We ran MACE-MPA-0+D3(BJ) (machine-learned potential) on a sheet of WSSe (R3m) (1 layer) and found that its cleavage energy is 0.53 J/m2.
When a freestanding sheet of BiSbSeTe2 (No. 160) (2 layers) is calculated with PET-OMat-S+D3(BJ) (machine-learned potential), the cleavage energy is 0.40 J/m2.
When a freestanding sheet of berndtite (SnS2) (No. 164) (4 layers) is calculated with SevenNet-0+D3(BJ) (machine-learned potential), the cleavage energy is 0.29 J/m2.
When a freestanding sheet of InGa3Se4 (No. 8) (2 layers) is calculated with PET-MAD-S 1.6+D3(BJ) (machine-learned potential), the cleavage energy is 0.30 J/m2.
When a freestanding sheet of hexagonal H2CdO2 (1 layer) is calculated with PBE+D3(BJ), the cleavage energy is 0.53 J/m2.
We ran DFT-LDA on a freestanding sheet of 1T-PtSe2 (3 layers) and found that its cleavage energy is 0.45 J/m2.
We ran AM05 on a sheet of BN (P-6m2) (1 layer) (remark: doubtful: it includes the strain energy of another functional's geometry) and found that its cleavage energy is 0.08 J/m2.
We ran r²SCAN+rVV10 on a freestanding sheet of Bi2Te3 (No. 166) (2 layers) and found that its cleavage energy is 0.31 J/m2.
We ran r²SCAN+rVV10 on a freestanding sheet of LiBiCl2Br2 (No. 65) (1 layer) and found that its cleavage energy is 0.23 J/m2.
When a freestanding sheet of MgSn3O4 (No. 25) (1 layer) is calculated with rev-vdW-DF2, the cleavage energy is 0.31 J/m2.
We ran PET-OMat-S+D3(BJ) (machine-learned potential) on a freestanding sheet of MoSeS (No. 12) (1 layer) and found that its cleavage energy is 0.51 J/m2.
We ran PET-OMAD-S+D3(BJ) (machine-learned potential) on a freestanding sheet of InS (No. 194) (4 layers) and found that its cleavage energy is 0.48 J/m2.
When a freestanding sheet of PbSiAs2 (No. 160) (1 layer) is calculated with PET-OMat-S+D3(BJ) (machine-learned potential), the cleavage energy is 0.22 J/m2.
We ran MACE-MPA-0+D3(BJ) (machine-learned potential) on a sheet of BiSbSe2Te (R3m) (2 layers) and found that its cleavage energy is 0.40 J/m2.
We ran PBE+D3(BJ) on a sheet of ZnBi2Se4 (R-3m) (1 layer) and found that its cleavage energy is 0.40 J/m2.
We ran DFT-LDA on a sheet of HfNI (R-3m) (1 layer) and found that its cleavage energy is 0.16 J/m2.
When a freestanding sheet of ZnPS3 (No. 12) (2 layers) is calculated with rev-vdW-DF2, the cleavage energy is 0.30 J/m2.
We ran PBE+D3(BJ) on a freestanding sheet of BiSbTe3 (No. 8) (2 layers) and found that its cleavage energy is 0.64 J/m2.
When a freestanding sheet of orthorhombic Bi2S3 (1 layer) is calculated with PBE+D3(BJ), the cleavage energy is 0.71 J/m2.
When a sheet of MgSn2O3 (Cmme) (2 layers) is calculated with r²SCAN+D3(BJ), the cleavage energy is 0.33 J/m2.
We ran PBE+D3(BJ) on a freestanding sheet of 2H-TaS2 (2 layers) and found that its cleavage energy is 0.55 J/m2.
When a freestanding sheet of 1T-TiSe2 (2 layers) is calculated with optB88-vdW, the cleavage energy is 0.43 J/m2.
When a freestanding sheet of Sn4Se5S3 (No. 8) (2 layers) is calculated with r²SCAN+D3(BJ), the cleavage energy is 0.31 J/m2.
When a freestanding sheet of Mo3S4Se2 (No. 8) (1 layer) is calculated with PBE+D3(BJ), the cleavage energy is 0.54 J/m2.
When a freestanding sheet of MgAu2SiS4 (No. 31) (1 layer) is calculated with DFT-LDA (remark: doubtful: it includes the strain energy of another functional's geometry), the cleavage energy is 0.41 J/m2.
When a sheet of SnSSe (P3m1) (3 layers) is calculated with PET-OMAD-S+D3(BJ) (machine-learned potential), the cleavage energy is 0.58 J/m2.
When a freestanding sheet of CuI (No. 156) (1 layer) is calculated with PET-OMAD-S+D3(BJ) (machine-learned potential), the cleavage energy is 0.54 J/m2.
When a freestanding sheet of epsilon-GaTe (3 layers) is calculated with PBE+D3(BJ), the cleavage energy is 0.32 J/m2.
We ran DFT-LDA on a freestanding sheet of 2H-MoTe2 (1 layer) and found that its cleavage energy is 0.25 J/m2.
When a sheet of TiS2 (P-3m1) (2 layers) is calculated with optB88-vdW, the cleavage energy is 0.48 J/m2.
We ran r²SCAN+D3(BJ) on a sheet of InGa2Se3 (Cm) (2 layers) and found that its cleavage energy is 0.27 J/m2.
We ran PET-OMAD-S+D3(BJ) (machine-learned potential) on a freestanding sheet of CdI2-type HfS2 (3 layers) and found that its cleavage energy is 0.69 J/m2.